First-principles data

[r2SCAN+rVV10] InO₅PZn (P2₁2₁2₁, orthorhombic): calculated density = 5.08 g/cm3, cohesive energy per atom = 4.90 eV per atom
[r2SCAN] La₄O₇ (Iba2, orthorhombic): calculated density = 5.87 g/cm3, cohesive energy per atom = 6.56 eV per atom
[r2SCAN] Fe4CoP4 (Cm): calculated density = 5.92 g/cm3, signed distance to the hull of all other phases (positive above) = 130 meV/atom, cohesive energy per atom = 4.42 eV per atom, density of states at the Fermi energy = 0.54 per eV per atom
[r2SCAN] HfN₂Ta₂ (R3̄m, rhombohedral): calculated density = 14.92 g/cm3, signed distance to the hull of all other phases (positive above) = 100 meV/atom, cohesive energy per atom = 7.66 eV per atom, density of states at the Fermi energy = 0.37 per eV per atom
[r2SCAN] Ba₂Pt₄S₂Sb₅Sc₅ (I4̄m2, tetragonal): calculated density = 7.37 g/cm3, signed distance to the hull of all other phases (positive above) = 60 meV/atom, cohesive energy per atom = 5.12 eV per atom, density of states at the Fermi energy = 0.10 per eV per atom
[r2SCAN] Cs₂Se₃Sn (C2/m, monoclinic): calculated density = 4.18 g/cm3, signed distance to the hull of all other phases (positive above) = -32 meV/atom, cohesive energy per atom = 3.14 eV per atom
[r2SCAN] AlN₄VZn₂ (Pc, monoclinic): calculated density = 4.91 g/cm3, signed distance to the hull of all other phases (positive above) = -5 meV/atom, cohesive energy per atom = 4.65 eV per atom
[r2SCAN] Rh₂ScSn (I4/mmm, tetragonal): calculated density = 9.36 g/cm3, signed distance to the hull of all other phases (positive above) = -68 meV/atom, cohesive energy per atom = 5.46 eV per atom, density of states at the Fermi energy = 0.30 per eV per atom
[r2SCAN] Nb₃OsW (R3̄m, rhombohedral): calculated density = 13.05 g/cm3, signed distance to the hull of all other phases (positive above) = 31 meV/atom, cohesive energy per atom = 7.29 eV per atom, density of states at the Fermi energy = 0.50 per eV per atom
[r2SCAN] Y2BiSbO7 (C2221): calculated density = 6.83 g/cm3, signed distance to the hull of all other phases (positive above) = -5 meV/atom, cohesive energy per atom = 5.62 eV per atom
[r2SCAN] TiCuGe (P-62m): calculated density = 7.03 g/cm3, signed distance to the hull of all other phases (positive above) = 25 meV/atom, cohesive energy per atom = 4.61 eV per atom, density of states at the Fermi energy = 0.06 per eV per atom
[revTPSS] Ga₅Os₂Si (C2/m, monoclinic): calculated density = 9.15 g/cm3, density of states at the Fermi energy = 0.32 per eV per atom